[HSE06] monoclinic BiSbTe₃ (P2/m, No. 10), Pd(Sb) defect, chemically ordered alloy (remark: this charge state isn't settled): distance from the Pd atom to its nearest neighbour, Te (charge +1) = 2.72 Å, displacement of the Pd atom from the lattice site (charge +1) = 0.30 Å, distance from the Pd atom to its nearest neighbour, Te (charge -1) = 2.68 Å, displacement of the Pd atom from the lattice site (charge -1) = 0.25 Å, distance from the Pd atom to its nearest neighbour, Te (charge -3) = 2.64 Å, displacement of the Pd atom from the lattice site (charge -3) = 1.63 Å